hexagonal hafnium (P6₃/mmc, hexagonal), B interstitial, B at the most stable site, with 6 Hf neighbors, α-rhombohedral boron reference / DFT (r2SCAN) (remark: this method missed its lab check on heats of solution) / solution energy without ZPE correction -0.66 eV
Pd2Si (P-62m), Cu migration by the vacancy mechanism, on Pd's site, paired with a vacancy of Pd, rich limits set by the pure elements or spontaneous vacancies, ignoring other compounds / RPBE on r²SCAN geometries (remark: the same calculation in r2SCAN missed its lab check; diffusion in real samples may be far faster) / Pd-rich activation energy for diffusion via equilibrium vacancies 2.22 eV / Si-rich activation energy for diffusion via equilibrium vacancies 1.23 eV
amorphous In-Ga oxide (In:Ga = 1:2), O atom (bonded to 1 In and 2 Ga; 2.57 Å from the defect) at interstitial H (charge -1; as H on metal; nearest metals In at 1.8 Å, In at 2.0 Å, Ga at 2.7 Å, Ga at 2.9 Å and Ga at 3.0 Å) / DFT (r2SCAN) (remark: such values missed their lab check; a learned potential made the glass; usually not the lowest form at this charge; the sign means little, as η is near 1) / ¹⁷O C_Q -5.29 MHz / quadrupolar asymmetry 0.97
aqueous conversion of [Ti(C4H5O6)(OH)2(H2O)2]⁺ (octahedral, singlet, ligand bound by 1 alcohol O and 1 alcohol OH, protonated at carboxyl O ×2 and coordinated alcohol O) to [Ti(C4H4O6)(OH)(H2O)3]⁺ (octahedral, singlet, ligand bound by 1 alcohol O and 1 carboxyl O, protonated at alcohol O and carboxyl O), balanced by liquid water; ligand, in any protonation state: L-tartrate / ωB97M-V/SMD//B3LYP-D4 with 12 explicit outer waters and a learned potential's vibrations (remark: not checked against measurements; unsure by about 10 kJ/mol) / standard Gibbs free energy change at 25 °C 10.0 kJ/mol
aqueous-phase scission of the silicon–oxygen bond in Si(OSiH₃)F₂-OSiH₃ (a molecular model for SiO₂) by H₃PO₄, associative path, 1 extra explicit water, 1 M etchant / ωB97M-V/SMD//B3LYP-D4 (remark: this method missed its lab check) / ΔE‡_elec(gas) contribution to ΔG‡ (25 °C) -8.1 kJ/mol / continuum solvation correction ΔΔG_solv to the free-energy barrier at 25 °C 4.9 kJ/mol / zero-point energy contribution to the Gibbs free energy of activation at 25 °C -2.3 kJ/mol / thermal enthalpy component of the free energy barrier at 25 °C -3.6 kJ/mol / entropic contribution (−TΔS‡) to the Gibbs free energy of activation at 25 °C 64.6 kJ/mol
Hf₂Si₂O₅N₂ in the amorphous state, reaction Hf-O + H2 → Hf-H + H-O of one molecule with one Hf-O bond, at one 1.96 Å bond picked for a low transition state, with the attacked Hf bonded to 4 O and 2 N, and the leaving O to 1 Si and 1 Hf at an angle of 131° to the bond, at the transition state / r²SCAN+rVV10 (remark: a learned potential made the glass; the attacked bond doesn't fully break) / q_Bader(attacked Hf) 2.48 e / Bader charge on the leaving O atom -1.42 e / partial charge (Bader) on the attacking H of the molecule -0.49 e / transferred-H Bader charge 0.50 e
gaseous CoC16H34N4, the monomer of Co2(C8H17N2)4 (C8H17N2 has SMILES CC[N-]C(C)=NC(C)(C)C), derived from the crystal (space group P21/c, 4 formula units per primitive cell) / rev-vdW-DF2 / magnitude of the molecular dipole 0.19 D
fluorinated wurtzite ZnO(10-10), with 11.9 F per nm², ligand transfer F* + B(NMe2)3 → NMe2* + BF(NMe2)2, which hands NMe2 to a top Zn atom (originally bonded to 4 F and 1 O), 1.34 nm² cell / rev-vdW-DF2//r²SCAN+rVV10 (remark: not checked against measurements; the surface is metastable, as it has a lower form) / energy change of reaction at infinite separation of reactants and products, using the lowest-energy form of the surface found -0.63 eV
4H-SiC (P63mc), interstitial Pt, 4H polytype, charge -1, spin 1/2, about C1 symmetry, nucleus: Si with 4 C at 1.87 to 1.90 Å and 1 Si at 2.54 Å, 2.54 Å from the atom with the most spin / hybrid DFT (HSE06) (remark: the isotropic part lacks core polarization) / isotropic hyperfine constant a(²⁹Si) -32.2 MHz / ²⁹Si anisotropic hyperfine parameter b (with A∥ = a + 2b) -0.57 MHz
oxygen vacancy in amorphous mixed In–Zn oxide, metal ratio In:Zn = 1:3, sample #2 (153 atoms), Fermi level at the CBM, relative to ½O₂ / DD-PBE0 (remark: a learned potential made the glass; not checked against measurements; corrected for the glass's own relaxation) / E_f at the most stable site (q = +2) 2.20 eV
cubic gallium phosphide (F4̄3m, cubic), struck P lattice atom, [-0.2 -1 -0.57] recoil in a 144-atom cell at 0 K, 4-fold Ga coordination, launched 29° from the vector to a bonded neighbour, initial line of flight passing 1.1 Å from the Ga atom 2.1 Å ahead / r²SCAN molecular dynamics / peak displacement of the struck atom (29.7 eV recoil) 3.43 angstrom / peak displacement of the struck atom (35.7 eV recoil) 3.15 angstrom / peak displacement of the struck atom (39.1 eV recoil) 3.19 angstrom / peak displacement of the struck atom (42.8 eV recoil) 5.33 angstrom
reaction acac* → CH3CCHC(CH3)O* + O* on Al/Cu-terminated η2-CuAl(001) (axes b < c < a), acac: acetylacetonate / harmonic transition-state theory on RPBE//rev-vdW-DF2 / log10 of the forward rate constant in s⁻¹ at 200 °C 5.2 / log10 of the forward rate constant in s⁻¹ at 300 °C 6.3 / log10 of the forward rate constant in s⁻¹ at 400 °C 7.0 / base-10 logarithm of the per-site reverse rate constant in s⁻¹ at 300 °C and unit coverages 5.7
chlorine-passivated Si₀.₅Ge₀.₅(100)-2×1 surface with a single Cl bonded to every dimer atom, etch step (*Si)GeCl3 + H(g) → *Si• + GeHCl3(g) (H• breaking the last Ge-Si back bond, from the Ge side; once the site has reacted with 2 Cl2), at a site with one Ge that starts bonded to Cl at 2.18, Cl at 2.18, Cl at 2.20, Cl at 2.77 and Si at 2.53 Å, whose 2.53 Å bond breaks, 1.22 nm² cell / HSE06-D3(BJ)//r²SCAN+rVV10 (remark: not checked against measurements; includes the strain of a crowded layer; may include the relief of strain in an etched pit; one random arrangement of the alloy; other bonds change too) / reaction energy from separated reactants to separated products -3.41 eV
reconstructed amorphous SiO₂ with F, one impact of a neutral 25 eV F atom, at normal incidence, lateral offsets 0.56 Å from F (1.4 Å down from the top) and 0.92 Å from Si (2.3 Å down from the top), surface at 0 K, at F_max on the projectile / r²SCAN molecular dynamics (remark: one trajectory, not a mean; a learned potential made the glass) / instantaneous force on the projectile 45.6 eV/Å / distance r from the incident particle to the nearest F atom 1.20 angstrom / projectile KE 9.11 eV
reactant complex (RC) of the protolysis RuF₅(g) + HCOOH(g) → Ru(HCOO)F₄(g) + HF(g), quartet state / ωB97X-D3(BJ) / hydrogen–fluorine distance for the bond that the reaction forms 1.55 angstrom / Mayer bond order of the H–F bond formed in the reaction 0.12
Mo3Si (Pm-3n), N trapped at a vacancy of Si, N next to 4 Mo, one Mo atom moved from its own site to a site of Si / DFT (r2SCAN) / lowest of the three local vibrational mode energies of N (host atoms fixed) 48 meV / N vibrational energy ħω (middle of three modes, frozen host lattice) 60 meV / ħω_max of the three N modes (fixed host) 83 meV
the reaction SiH2Cl2* → SiH2Cl* + Cl* on Si-terminated PtSi(011) (axes b < a < c) precovered with 6.3 Cl per nm², 1.58 nm² cell / rev-vdW-DF2 (remark: this method missed its lab check on clean surfaces' barriers; the barrier may be too high, as the path starts above the reactants' lowest state; the surface itself rearranges; the layer rearranges into a higher form than its reference, and a lower one may exist) / saddle-point energy with respect to the gaseous reactant 1.92 eV
the second transition state in the aqueous cleavage of the B-O bond of B(OH)2-OSi(OH)3 (a cluster model of borosilicate glass) by OH⁻, 2 further explicit waters, etchant at 1 mol/L, associative path; at this point: 2 H transfers / B3LYP-D4/C-PCM / interatomic distance r(B-O) for the bond to the departing group 1.462 angstrom / magnitude of the imaginary frequency ν‡ 981 cm-1
a-InGaZnO (In:Ga:Zn = 2:1:2), O atom (bonded to 2 In and 1 Ga; 3.32 Å from the defect) at an O vacancy holding one H (charge +1; as H on metal; the missing O was bonded to 2 Ga and 1 Zn; nearest metals Ga at 1.7 Å, Zn at 2.1 Å, Ga at 2.8 Å, Zn at 2.9 Å and In at 3.4 Å) / DFT (r2SCAN) (remark: not checked against measurements; a learned potential made the glass; includes a lasting rearrangement of the glass; without the cell's charged background, about 0.2 eV higher per unit of positive charge; with the core hole its sign may differ) / initial-state oxygen 1s core-electron binding energy minus its mean value in the film without defects 0.03 eV / initial-state O 1s core-level binding energy shift relative to the same atom in the defect-free structure 0.38 eV
cubic scandium trialuminide (Pm3̄m, cubic), AuCu₃-type structure, shear strain on (110) in [11̄0], with all other stresses allowed to relax / DFT (r2SCAN) / ε⊥ (normal to the slip plane) at shear strain γ = 1.4% 0.0 % / ε⊥ (normal to the slip plane) at shear strain γ = 3.5% 0.0 % / ε⊥ (normal to the slip plane) at shear strain γ = 7% 0.1 % / ε⊥ (normal to the slip plane) at shear strain γ = 10.5% 0.2 % / ε⊥ (normal to the slip plane) at shear strain γ = 14% 0.4 % / ε⊥ (normal to the slip plane) at shear strain γ = 17.5% 0.8 %
the reaction Hf(NH2)F4* → Hf(NH2)F3* + F* on Hf/N-terminated HfN(100) / RPBE//rev-vdW-DF2 / activation energy from the adsorbed reactant 1.35 eV
protonolysis reaction MoF₆ + CH₃C(O)OH → Mo(CH₃C(O)O)F₅ + HF in the gas phase / transition-state theory with Eckart tunneling on ωB97M-V//ωB97X-D3(BJ) (remark: this method missed its lab check on rates) / log₁₀ reaction probability per collision (100 °C, high-pressure limit) -10.1 / log₁₀ reaction probability per collision (200 °C, high-pressure limit) -9.0 / log₁₀ reaction probability per collision (300 °C, high-pressure limit) -8.3 / log₁₀ reaction probability per collision (400 °C, high-pressure limit) -7.8
cubic molybdenum (Im3̄m, cubic), substitutional-interstitial Ta-O pair (Ta on the Mo site), 108-site cell, d_pair = 2.12 Å, 2 host neighbors in common, CN(O–Mo) = 3 / PBEsol on rescaled r²SCAN geometries (remark: not checked against measurements) / E_bind (> 0 attractive, < 0 repulsive) 0.277 eV
interstitial H atom near the interface of In₀.₅Ga₀.₅P strained in-plane to GaAs(001), 5.3 Å into the In0.5Ga0.5P from interface 1, bonded to 1 P at charge +1, bonded to 1 Ga at charge -1, Fermi level at the VBM of GaAs, against H2 molecules / hybrid DFT (HSE06) (remark: one site in one model; its depth differs with its charge; not checked against measurements) / defect formation energy in charge state +1 0.67 eV / defect formation energy in charge state -1 2.40 eV